r²SCAN+rVV10 run on (101) surface of α-cristobalite SiO₂ with a single-silanol density of 4.9 nm⁻², C atom (in a molecule with no bond to the surface; bonded to H and 2 C; one of 5 alike) of intact adsorbed aniline, surface coverage 0.61 nm⁻² finished: bond length C-H = 1.08 Å, bond length C-C = 1.39 Å, height above the adsorbate-free surface's top heavy atom = 1.5 Å
r²SCAN+rVV10 run on amorphous HfO2 with 6.7 OH per nm², C atom (bonded to H and 2 C; one of 4 alike) of intact adsorbed benzotriazole, coverage 0.84 per nm² (remark: one small patch, and a learned potential made the glass) finished: bond length C-H = 1.08 Å, shortest bond length C-C = 1.38 Å, longest bond length C-C = 1.40 Å, height above the adsorbate-free surface's top heavy atom = -0.8 Å